Task: estimate the HSE06 result for oxygen vacancy with incorporated nitrogen near the interface between amorphous Al2O3 and the amorphous InGa3Zn2O8 beneath it (in the amorphous InGa3Zn2O8, 1.1 Å away from interface 1) (remark: one site in one model; shallow levels aren't counted; the passivant doesn't stay bonded at the defect; includes a wider rearrangement of the stack; a more oxidized form may be more stable; its depth differs with its charge).
Answer: stable charge state at the a-InGa3Zn2O8 VBM 5 e

Q: What does HSE06 give for N replacing O, plus added H, near the interface of an amorphous HfO2 layer on amorphous InGa3Zn2O8 (in the amorphous InGa3Zn2O8, 0.6 Å away from interface 1) (remark: one site in one model; shallow levels aren't counted; the passivant doesn't stay bonded at the defect; includes a wider rearrangement of the stack; a more oxidized form may be more stable)?
A: The stable charge state at the a-InGa3Zn2O8 VBM is 6 e and the stable defect charge for the Fermi level at the bottom of the conduction band of amorphous InGa3Zn2O8 is 0.00 e.